{"compound": "wurtzite AlN", "system": "carbon dopant on a nitrogen site (C_N), spin magnetic moments of 1 and 0 μB in charge states +4 and +3, respectively", "method": "HSE06", "remark": "it has rearranged away from the named sites; one charge is never the lowest (negative U); an unsure charge correction; such values missed their lab check", "relaxation energy in charge state +4, from the equilibrium geometry of charge state +3 [eV]": 1.29, "Huang-Rhys parameter for charge state +4, from the relaxed geometry of charge state +3": 27, "effective phonon energy at charge +4, +4/+3 configuration coordinate [meV]": 43, "relaxation energy in charge state +3, from the equilibrium geometry of charge state +4 [eV]": 1.23, "Huang-Rhys parameter for charge state +3, from the relaxed geometry of charge state +4": 31, "effective phonon energy at charge +3, +4/+3 configuration coordinate [meV]": 35}
{"compound": "monoclinic HfO2", "space_group": "P21/c", "system": "Fe on Hf's site, net spin 5 μB at charge -1 and 4 μB at charge -2", "method": "HSE06", "remark": "such values missed their lab check", "relaxation energy in charge state -1, from the equilibrium geometry of charge state -2 [eV]": 0.94, "Huang-Rhys parameter for charge state -1, from the relaxed geometry of charge state -2": 17, "effective phonon energy at charge -1, -1/-2 configuration coordinate [meV]": 49, "relaxation energy in charge state -2, from the equilibrium geometry of charge state -1 [eV]": 0.94, "Huang-Rhys parameter for charge state -2, from the relaxed geometry of charge state -1": 17, "effective phonon energy at charge -2, -1/-2 configuration coordinate [meV]": 47}
{"compound": "hexagonal GaN", "system": "tungsten interstitial (W_i), total magnetic moment 2 μB for q = +2 and 1 μB for q = +1, metastable configuration at q = +1", "method": "HSE06", "remark": "such values missed their lab check", "relaxation energy in charge state +2, from the equilibrium geometry of charge state +1 [eV]": 0.59, "Huang-Rhys parameter for charge state +2, from the relaxed geometry of charge state +1": 18, "effective phonon energy at charge +2, +2/+1 configuration coordinate [meV]": 26, "relaxation energy in charge state +1, from the equilibrium geometry of charge state +2 [eV]": 0.53, "Huang-Rhys parameter for charge state +1, from the relaxed geometry of charge state +2": 17, "effective phonon energy at charge +1, +2/+1 configuration coordinate [meV]": 26}
{"compound": "c-Si", "system": "manganese interstitial (Mn_i), spin magnetic moments of 4 and 3 μB in charge states +1 and 0, respectively", "method": "HISS", "remark": "from an extrapolated curve; such values missed their lab check", "relaxation energy in charge state 0, from the equilibrium geometry of charge state +1 [eV]": 0.06, "Huang-Rhys parameter for charge state 0, from the relaxed geometry of charge state +1": 2.5}
{"compound": "InGaZnO4", "space_group": "P2/m", "system": "Al on Ga's site next to a vacancy of O, with its cations ordered, on the O site with 1 Ga + 3 In neighbours at a mean 2.15 Å, net spin 0 μB at charge +2 and 1 μB at charge +1", "method": "HSE06", "remark": "one charge is never the lowest (negative U); the pair isn't bound at some charges; from an extrapolated curve; such values missed their lab check", "relaxation energy in charge state +1, from the equilibrium geometry of charge state +2 [eV]": 0.71, "Huang-Rhys parameter for charge state +1, from the relaxed geometry of charge state +2": 28}
{"compound": "α-quartz SiO2", "system": "gallium–hydrogen defect pair (Ga_Si–H_i), spin magnetic moments of 1 and 0 μB in charge states +1 and 0, respectively", "method": "HISS", "remark": "from an extrapolated curve; such values missed their lab check", "relaxation energy in charge state +1, from the equilibrium geometry of charge state 0 [eV]": 1.38, "Huang-Rhys parameter for charge state +1, from the relaxed geometry of charge state 0": 31}
{"compound": "4H-SiC", "system": "boron interstitial (B_i), total magnetic moment 0 μB for q = +1 and 1 μB for q = 0, metastable configuration at q = +1", "method": "DD-r²SCAN", "remark": "one charge is never the lowest (negative U); such values missed their lab check", "relaxation energy in charge state +1, from the equilibrium geometry of charge state 0 [eV]": 0.55, "Huang-Rhys parameter for charge state +1, from the relaxed geometry of charge state 0": 9.2, "effective phonon energy at charge +1, +1/0 configuration coordinate [meV]": 54, "relaxation energy in charge state 0, from the equilibrium geometry of charge state +1 [eV]": 0.44, "Huang-Rhys parameter for charge state 0, from the relaxed geometry of charge state +1": 7.6, "effective phonon energy at charge 0, +1/0 configuration coordinate [meV]": 51}
{"compound": "monoclinic ZrO2", "space_group": "P21/c", "system": "germanium dopant on a zirconium site (Ge_Zr), spin magnetic moments of 0 and 1 μB in charge states 0 and -1, respectively", "method": "DD-r²SCAN", "remark": "one charge is never the lowest (negative U); such values missed their lab check", "relaxation energy in charge state 0, from the equilibrium geometry of charge state -1 [eV]": 2.07, "Huang-Rhys parameter for charge state 0, from the relaxed geometry of charge state -1": 47, "effective phonon energy at charge 0, 0/-1 configuration coordinate [meV]": 41, "effective phonon energy at charge -1, 0/-1 configuration coordinate [meV]": 29}
{"compound": "alpha-Al2O3", "space_group": "R-3c", "system": "vacancy of Al, net spin 2 μB at charge +1 and 3 μB at charge 0, in a metastable form at charge 0", "method": "r2SCAN", "remark": "the spin is unsure; a lower electronic state was found; one charge would lose its carrier to a band; from an extrapolated curve; such values missed their lab check", "relaxation energy in charge state +1, from the equilibrium geometry of charge state 0 [eV]": 2.04}
{"compound": "beta-Si3N4", "space_group": "P63/m", "system": "phosphorus dopant on a nitrogen site (P_N), N site type: 3 × Si at mean 1.74 Å, spin polarization 0 μB at q = 0 and 1 μB at q = -1", "method": "DD-r²SCAN", "remark": "one charge is never the lowest (negative U); such values missed their lab check", "relaxation energy in charge state 0, from the equilibrium geometry of charge state -1 [eV]": 2.00, "Huang-Rhys parameter for charge state 0, from the relaxed geometry of charge state -1": 36, "effective phonon energy at charge 0, 0/-1 configuration coordinate [meV]": 52, "relaxation energy in charge state -1, from the equilibrium geometry of charge state 0 [eV]": 1.03, "Huang-Rhys parameter for charge state -1, from the relaxed geometry of charge state 0": 17, "effective phonon energy at charge -1, 0/-1 configuration coordinate [meV]": 54}
{"compound": "Si2N2O", "space_group": "Cmc21", "system": "interstitial H, net spin 1 μB at charge 0 and 0 μB at charge -1", "method": "HISS", "remark": "one charge is never the lowest (negative U); such values missed their lab check", "relaxation energy in charge state 0, from the equilibrium geometry of charge state -1 [eV]": 2.69, "relaxation energy in charge state -1, from the equilibrium geometry of charge state 0 [eV]": 2.35}
{"compound": "diamond-cubic Ge", "space_group": "Fd-3m", "system": "Ag on Ge's site, net spin 1 μB at charge 0 and 2 μB at charge -1", "method": "HSE06", "remark": "the spin is unsure; such values missed their lab check", "relaxation energy in charge state 0, from the equilibrium geometry of charge state -1 [eV]": 0.05, "Huang-Rhys parameter for charge state 0, from the relaxed geometry of charge state -1": 4.6, "effective phonon energy at charge 0, 0/-1 configuration coordinate [meV]": 10, "relaxation energy in charge state -1, from the equilibrium geometry of charge state 0 [eV]": 0.06, "Huang-Rhys parameter for charge state -1, from the relaxed geometry of charge state 0": 6.5, "effective phonon energy at charge -1, 0/-1 configuration coordinate [meV]": 10}
{"compound": "zinc-blende Si0.5Ge0.5", "system": "sulfur dopant on a silicon site (S_Si), ordered-alloy cell, N↑ − N↓ equivalent to 1 μB with defect charge +1 and 0 μB with defect charge 0", "method": "r2SCAN", "remark": "such values missed their lab check", "relaxation energy in charge state +1, from the equilibrium geometry of charge state 0 [eV]": 0.02, "Huang-Rhys parameter for charge state +1, from the relaxed geometry of charge state 0": 0.88, "effective phonon energy at charge +1, +1/0 configuration coordinate [meV]": 27, "relaxation energy in charge state 0, from the equilibrium geometry of charge state +1 [eV]": 0.02, "Huang-Rhys parameter for charge state 0, from the relaxed geometry of charge state +1": 0.85, "effective phonon energy at charge 0, +1/0 configuration coordinate [meV]": 27}
{"compound": "zircon-type HfSiO4", "system": "missing silicon atom (v_Si), total magnetic moment 1 μB for q = -1 and 2 μB for q = -2, metastable configuration at q = -2", "method": "r2SCAN", "remark": "one charge is never the lowest (negative U); a lower electronic state was found; such values missed their lab check", "relaxation energy in charge state -1, from the equilibrium geometry of charge state -2 [eV]": 1.08, "Huang-Rhys parameter for charge state -1, from the relaxed geometry of charge state -2": 36, "effective phonon energy at charge -1, -1/-2 configuration coordinate [meV]": 24, "relaxation energy in charge state -2, from the equilibrium geometry of charge state -1 [eV]": 0.95, "Huang-Rhys parameter for charge state -2, from the relaxed geometry of charge state -1": 33, "effective phonon energy at charge -2, -1/-2 configuration coordinate [meV]": 22}
{"compound": "C", "space_group": "Fd-3m", "system": "Ru on C's site, net spin 1 μB at charge +1 and 0 μB at charge 0", "method": "DD-r²SCAN", "remark": "such values missed their lab check", "relaxation energy in charge state +1, from the equilibrium geometry of charge state 0 [eV]": 0.05, "Huang-Rhys parameter for charge state +1, from the relaxed geometry of charge state 0": 0.55, "effective phonon energy at charge +1, +1/0 configuration coordinate [meV]": 97, "relaxation energy in charge state 0, from the equilibrium geometry of charge state +1 [eV]": 0.06, "Huang-Rhys parameter for charge state 0, from the relaxed geometry of charge state +1": 0.59, "effective phonon energy at charge 0, +1/0 configuration coordinate [meV]": 104}
{"compound": "zinc-blende InP", "system": "gold dopant on an indium site (Au_In), spin magnetic moments of 1 and 0 μB in charge states -1 and -2, respectively", "method": "HISS", "remark": "such values missed their lab check", "relaxation energy in charge state -1, from the equilibrium geometry of charge state -2 [eV]": 0.16, "Huang-Rhys parameter for charge state -1, from the relaxed geometry of charge state -2": 11, "effective phonon energy at charge -1, -1/-2 configuration coordinate [meV]": 13, "relaxation energy in charge state -2, from the equilibrium geometry of charge state -1 [eV]": 0.16, "Huang-Rhys parameter for charge state -2, from the relaxed geometry of charge state -1": 11, "effective phonon energy at charge -2, -1/-2 configuration coordinate [meV]": 13}